barium cadmium oxide BaCdO$_2$ in P3$_1$21, no. 152 by r²SCAN (remark: without LO-TO splitting) → top optical phonon 551 cm-1
BaFLaS$_2$ in P4/nmm, no. 129, +1% biaxial strain in the (100) plane, other dimensions held by HSE06 (remark: without LO-TO splitting) → top optical phonon 370 cm-1
V$_3$Cu intermetallic in Cmmm, no. 65, at 10 GPa by LDA (remark: without LO-TO splitting) → top optical phonon 306 cm-1
strontium magnesium cadmium nitride SrMgCdN$_2$ in I4mm, no. 107, on the lattice of SrMgZnN2 by MACE-MPA-0 (machine-learned potential) (remark: without LO-TO splitting) → top optical phonon 781 cm-1
AlB2-type B$_2$V, +3% uniaxial strain along [0001], other dimensions held by LDA (remark: without LO-TO splitting) → top optical phonon 958 cm-1
ZrAuCuAl intermetallic in F$\bar{4}$3m, no. 216, on the lattice of ZrNiCuAl by EAM (force field) (remark: without LO-TO splitting) → top optical phonon 264 cm-1
magnesium titanium tin carbide MgTi$_4$SnC$_2$ in P$\bar{6}$m2, no. 187 by PBEsol (remark: without LO-TO splitting) → top optical phonon 640 cm-1
orthorhombic Cu$_2$GeSe$_3$, +1% biaxial strain in the (001) plane, other dimensions held by r²SCAN (remark: without LO-TO splitting) → top optical phonon 262 cm-1
Nb in Fddd, no. 70, at 9 GPa by HISS (remark: without LO-TO splitting) → top optical phonon 250 cm-1
Zr$_4$CdGa intermetallic in I422, no. 97, +2% uniaxial strain along [110], other dimensions held by r²SCAN (remark: without LO-TO splitting) → top optical phonon 242 cm-1
Cu$_2$In$_3$ intermetallic in P$\bar{3}$m1, no. 164 by PET-OMAD-S (machine-learned potential) (remark: without LO-TO splitting) → top optical phonon 166 cm-1
Cd$_2$HgSeTe$_2$ in Cm, no. 8 by r²SCAN (remark: without LO-TO splitting) → top optical phonon 173 cm-1
CsGaHP in P3m1, no. 156 by LDA (remark: without LO-TO splitting) → top optical phonon 1677 cm-1
ZrMoNiSi3 in Amm2 by MACE-MPA-0 (machine-learned potential) (remark: without LO-TO splitting) → top optical phonon 327 cm-1
sodium strontium indium fluoride NaSrInF$_6$ in P312, no. 149, at 10 GPa by PBEsol (remark: without LO-TO splitting) → top optical phonon 542 cm-1
MgTiZn2 in Fm-3m by MACE-MPA-0 (machine-learned potential) (remark: without LO-TO splitting) → top optical phonon 272 cm-1
InAlSn2 in P4/mmm by HSE06 (remark: doubtful: it relaxed to a cell whose proportions differ from the given one's by over 8%; without LO-TO splitting) → top optical phonon 184 cm-1
CaCu$_2$GeS$_2$Te$_2$ in Fmm2, no. 42 by r²SCAN (remark: without LO-TO splitting) → top optical phonon 364 cm-1
cubic diamond (C), -2.4% uniaxial strain along [111] by LDA (remark: without LO-TO splitting) → top optical phonon 1392 cm-1; vs measured: unstrained C (diamond, Fd-3m): highest zone-centre phonon 1332 cm⁻¹ (single crystal, T2g, Raman)
MgTiIrGa intermetallic in F$\bar{4}$3m, no. 216 by MACE-MPA-0 (machine-learned potential) (remark: without LO-TO splitting) → top optical phonon 348 cm-1
YCuOTe in P4/nmm by vdW-DF2 (remark: without LO-TO splitting) → top optical phonon 461 cm-1
LiBaScAs2 in I-4m2 by PBEsol (remark: without LO-TO splitting) → top optical phonon 403 cm-1
scandium zirconium oxide ScZr$_3$O in Pm$\bar{3}$m, no. 221 by PBEsol (remark: without LO-TO splitting) → top optical phonon 471 cm-1
L21 AlNi$_2$V by r²SCAN (remark: without LO-TO splitting) → top optical phonon 340 cm-1
GeMgTe$_2$ in P6$_3$mc, no. 186 by r2SCAN+rVV10 (remark: without LO-TO splitting) → top optical phonon 281 cm-1
tetragonal HfO$_3$Sr, +1.5% biaxial strain in the (100) plane by r²SCAN (remark: without LO-TO splitting) → top optical phonon 806 cm-1
calcium silver copper silicide CaAgCuSi$_2$ in I$\bar{4}$m2, no. 119, at 4.5 GPa by PBEsol (remark: without LO-TO splitting) → top optical phonon 473 cm-1
gallium aluminum arsenide Ga$_5$AlAs$_6$ in P3m1, no. 156 by PBEsol (remark: without LO-TO splitting) → top optical phonon 368 cm-1
RhPt$_2$Sn intermetallic in P4/mmm, no. 123, +2.4% uniaxial strain along [110], other dimensions held by PET-OMat-S (machine-learned potential) (remark: without LO-TO splitting) → top optical phonon 175 cm-1
L12 Ni3Pd in Pm-3m by WC (remark: without LO-TO splitting) → top optical phonon 301 cm-1
beta-MoB2 in R-3m by r²SCAN (remark: without LO-TO splitting) → top optical phonon 913 cm-1
RbCdAsBr$_3$Cl$_3$ in P1 by HSE06 (remark: without LO-TO splitting) → top optical phonon 237 cm-1